Computed values

formula & symmetry & theory & average electron effective mass [mₑ] \\
\hline
AgF11Zr2 & Ibam & DFT-r2SCAN & 4.30 \\
Cs2Nd2PaSe6 & C2/m & r2SCAN+rVV10 & 1.30 \\